Simulation summary

Calculations on Cd_Na in triclinic Na2MgH4Se2O10 (space group P-1) (1/4 substitution) with DD-RSH-CAM (remark: doubtful) yield a theoretical largest eigenvalue gap in the neighborhood of the Fermi level of 4.969 eV. Calculations on Sr5SnS6 (space group C2/m) with DFT-r2SCAN yield an atomic volume of 27.3 Å³ per atom. With DFT-HSE06, we obtain for monoclinic La4Ni3Pt3Mn2Si8 (space group C2) an electronic density of states near the Fermi level (within about 0.4 eV) of 0.346 states/eV per atom, a spin polarization near EF of -1.50 %, a largest local spin magnetic moment μ_spin of 4.137 Bohr magnetons and a mixing enthalpy with respect to P-4m2 La2Ni3MnSi4 and P-4m2 La2Pt3MnSi4 of -3.545 meV atom⁻¹. With DFT-PBEsol, we obtain for neutral V_Te (next to 1 Mn and 5 Sn) in tetragonal MnSn4Te5 (space group I4) (30 atoms/cell) (remark: not the ground state; doubtful: the moment doesn't fit the electron count, so bands are partly filled on this k-mesh) a total spin magnetic moment of the cell of 12.69 Bohr magnetons and a largest local spin magnetic moment μ_spin of 4.266 Bohr magnetons. Calculations on Sn_Se (site 1 of 4) in 4H(a)-TaSe2 (1/32 substitution) with rVV10 (remark: doubtful: the cells may differ in a second way, such as a distortion that only some of them made, so their differences needn't come from the stated change) yield an electronic density of states near the Fermi level (within about 0.4 eV) of 0.560 states/eV per atom. Calculations on the (100) surface plane of orthorhombic Rb2MgClBr3 (space group Immm) (t_film = 10.0 Å) with DFT-HSE06 yield a mean nearest-neighbour distance of 2.827 angstrom, a film thickness measured between the outermost atomic centers of 7.885 angstrom and a separation of the closest pair of atoms of 2.423 angstrom. With DFT-HSE06, we obtain for neutral V_Y (14-fold site) in hexagonal Y8Ru (space group P-62m) (yttrium-rich, 27 atoms/cell) (remark: doubtful: it includes the strain energy of another functional's geometry) a defect formation energy of 2.47 eV. Calculations on the (111) surface plane of cubic Fr2TaCl6 (space group Fm-3m) (t_film = 6.0 Å) with r2SCAN+SOC yield an E_surf of 0.09 J m⁻².